Simulation summary

When InVC2 (space group P3m1) (+2% uniaxial strain along [0001]) is calculated with r²SCAN (remark: doubtful), the density of states within about 0.2 eV of the Fermi level is 0.331 states/eV per atom. We ran GGA-PBE on TaW<sub>4</sub>CN<sub>4</sub> (space group P-6m2) (remark: doubtful: the k-mesh, or the interpolation on it, may be too coarse) and found that its density of states within about 0.2 eV of the Fermi level is 0.382 states/eV per atom. When TiCuSn (space group P6<sub>3</sub>mc) ([1-100]–[11-20] shear strain: +4.5%) is calculated with GGA-PBE, the density of states within about 0.2 eV of the Fermi level is 0.534 states/eV per atom. When Nb2Mo2CP3 (space group P3m1) is calculated with vdW-DF, the density of states within about 0.2 eV of the Fermi level is 0.346 states/eV per atom. When NiAgIr<sub>2</sub> (space group P4mm) is calculated with r²SCAN, the density of states within about 0.2 eV of the Fermi level is 0.951 states/eV per atom and the mean Fermi velocity is 3.172 10⁵ m/s. When TiN (space group Fm-3m) (on the lattice of ZrN) is calculated with revTPSS, the density of states within about 0.2 eV of the Fermi level is 0.588 states/eV per atom and the mean Fermi velocity is 5.470 10⁵ m/s. We ran r²SCAN on BaCd<sub>4</sub>La (space group F-43m) (under uniaxial strain of +1.5% in the [001] direction) and found that its density of states within about 0.2 eV of the Fermi level is 0.625 states/eV per atom. When Pb<sub>2</sub>GeSi<sub>5</sub> (space group Cm) (under uniaxial strain of -2% in the [010] direction) is calculated with r²SCAN, the density of states within about 0.2 eV of the Fermi level is 0.068 states/eV per atom, the energy relative to the unstrained cell is 3.602 meV/atom and the uniaxial stress, positive in tension is -2.292 GPa. When Si2CGe (space group P3m1) (+1.6% biaxial strain in the (11-20) plane) is calculated with GFN1-xTB (tight binding), the density of states within about 0.2 eV of the Fermi level is 0.079 states/eV per atom, the energy relative to the unstrained cell is 6.375 meV/atom and the mean in-plane stress, positive in tension is 3.733 GPa. When NiSi (space group Pmmn) (pressure: 8 GPa) is calculated with GGA-PBE, the density of states within about 0.2 eV of the Fermi level is 0.274 states/eV per atom and the mean Fermi velocity is 5.923 10⁵ m/s. When TaNbC2 (space group P-3m1) is calculated with GGA-PBE, the density of states within about 0.2 eV of the Fermi level is 0.461 states/eV per atom, the mean Fermi velocity is 4.186 10⁵ m/s, the Drude plasma energy (mean over directions) is 4.638 eV, the Drude plasma energy (in the basal plane) is 4.255 eV, the Drude plasma energy (along c) is 5.323 eV and the resistivity times mean free path, ρλ (mean over directions) is 11.18 10⁻¹⁶ Ω m². We ran LDA on HFeS<sub>2</sub> (space group Cmcm) (pressure: 12 GPa) (remark: doubtful) and found that its density of states within about 0.2 eV of the Fermi level is 0.677 states/eV per atom. When ZrTi2VSi4 (space group Pmmm) is calculated with r²SCAN, the density of states within about 0.2 eV of the Fermi level is 0.521 states/eV per atom. We ran GGA-PBEsol on Li<sub>2</sub>Pd (space group P6/mmm) and found that its density of states within about 0.2 eV of the Fermi level is 0.239 states/eV per atom, its mean Fermi velocity is 8.368 10⁵ m/s, its Drude plasma energy (mean over directions) is 5.905 eV, its Drude plasma energy (in the basal plane) is 4.484 eV, its Drude plasma energy (along c) is 8.025 eV and its resistivity times mean free path, ρλ (mean over directions) is 12.58 10⁻¹⁶ Ω m². We ran GGA-PBE on Hf<sub>5</sub>C<sub>2</sub>N<sub>3</sub> (space group R-3m) ((0001)-plane biaxial strain: -4.5%, cell clamped out of plane) and found that its density of states within about 0.2 eV of the Fermi level is 0.218 states/eV per atom, its energy relative to the unstrained cell is 106.3 meV/atom and its mean in-plane stress, positive in tension is -34.38 GPa. When a sheet of BiTaO2Se2 is calculated with LDA, the density of states within about 0.2 eV of the Fermi level is 0.242 states/eV per atom. When TaNbAsP (space group Imm2) ((001)-plane biaxial strain: -3%) is calculated with GGA-PBEsol, the density of states within about 0.2 eV of the Fermi level is 0.150 states/eV per atom and the mean Fermi velocity is 3.820 10⁵ m/s. When Co2ZrSi2 (space group I4/mmm) (-2.25% uniaxial strain along [110], other dimensions held) is calculated with GGA-PBEsol, the density of states within about 0.2 eV of the Fermi level is 0.475 states/eV per atom, the energy relative to the unstrained cell is 8.334 meV/atom and the uniaxial stress, positive in tension is -9.386 GPa. When TiPt<sub>3</sub>Si<sub>4</sub> (space group Pm) is calculated with r²SCAN, the density of states within about 0.2 eV of the Fermi level is 0.493 states/eV per atom. When AgSbF<sub>2</sub>Br<sub>2</sub> (space group P4mm) is calculated with revPBE+D3(BJ), the density of states within about 0.2 eV of the Fermi level is 0.101 states/eV per atom. We ran r²SCAN on fcc Pt and found that its density of states within about 0.2 eV of the Fermi level is 1.784 states/eV per atom and its mean Fermi velocity is 4.224 10⁵ m/s. We ran GGA-PBEsol on AlCu (space group P-6m2) (under uniaxial strain of -1% in the [1-100] direction) and found that its density of states within about 0.2 eV of the Fermi level is 0.245 states/eV per atom, its mean Fermi velocity is 8.145 10⁵ m/s, its energy relative to the unstrained cell is 0.968 meV/atom and its uniaxial stress, positive in tension is -1.281 GPa. We ran LDA on BiS<sub>2</sub> (space group P-3m1) and found that its density of states within about 0.2 eV of the Fermi level is 0.778 states/eV per atom and its mean Fermi velocity is 4.854 10⁵ m/s. We ran GGA-PBEsol on C15 GdNi<sub>2</sub> and found that its density of states within about 0.2 eV of the Fermi level is 0.492 states/eV per atom and its largest spin moment on one atom is 6.782 μB.